Computed values

crystal; space group; case; theory; remark; result
FeGa3; P42/mnm; +2% biaxial strain in the (001) plane; r²SCAN; -; "harmonic average of the effective mass of holes over crystal directions 0.854 m0; strain energy per atom 7.483 meV per atom; half-trace of the in-plane stress tensor (compression negative) 3.804 GPa"
orthorhombic As2Ga3P; Imm2; -; GGA-PBEsol; -; "harmonic average of the effective mass of holes over crystal directions 0.118 m0; modulus of rigidity (Hill average) 46.44 GPa; modulus of elasticity (Hill average) 115.3 GPa; νH 0.241; empirical-model Hv 7.013 GPa"
orthorhombic Ge3O8Sn; Cmmm; +2.4% axial strain in the [010] direction; PBE+D3; -; harmonic average of the effective mass of holes over crystal directions 1.418 m0
monoclinic Ba3O9SnTi2; Cm; with the lattice vectors of Pb3Ti2SnO9; GGA-PBE; doubtful; harmonic average of the effective mass of holes over crystal directions 1.491 m0
InGa2AlS6; R3; -; DFT-LDA; -; harmonic average of the effective mass of holes over crystal directions 0.601 m0
MgCd2SeTe2; P3m1; -; GGA-PBEsol; -; "harmonic average of the effective mass of holes over crystal directions 0.211 m0; modulus of rigidity (Hill average) 14.06 GPa; modulus of elasticity (Hill average) 37.95 GPa; c11 66.24 GPa; c12 33.27 GPa"
monoclinic CdO2Sn; P2_1/m; -; r²SCAN+D3(BJ); -; harmonic average of the effective mass of holes over crystal directions 0.880 m0
hexagonal Mo3S6Se2W; P-6m2; [11-20] axis strained by +2.25%, remaining dimensions unchanged; GFN1-xTB (tight binding); -; "harmonic average of the effective mass of holes over crystal directions 1.163 m0; strain energy per atom 4.252 meV per atom; uniaxial stress (tension positive) 3.260 GPa"